Calculated properties

According to PBE0-D3(BJ)//ωB97X-D3(BJ), dissociative electron capture by gaseous S2F10 to give SF5⁻ and SF5 (parent molecule: disulfur decafluoride) (remark: not checked against measurements) has a thermochemical onset at 0 K of -2.49 eV.